OH* scission (→ H* + O*) on HfSi(210), Si-terminated, with lattice parameters b < c < a by rev-vdW-DF2 -> O-H separation at the saddle point for the dissociating bond 1.38 angstrom, magnitude of the imaginary frequency at the transition state in the rigid-slab approximation 1385 cm-1, net Bader charge of the adsorbate at the transition state -1.23 e, ZPE correction to E_a,fwd -0.15 eV
the reaction CH3OH* → CH3O* + H* on Ir(111) precovered with 9.7 O per nm², 1.03 nm² cell by rev-vdW-DF2 (remark: the barrier may be too high, as the path starts above the reactants' lowest state; the layer rearranges into a higher form than its reference, and a lower one may exist; the search may have missed a lower arrangement of the layer) -> O-H separation at the saddle point for the dissociating bond 1.61 angstrom, magnitude of the imaginary frequency at the transition state in the rigid-slab approximation 290 cm-1, net Bader charge of the adsorbate at the transition state -0.15 e, ZPE correction to E_a,fwd -0.18 eV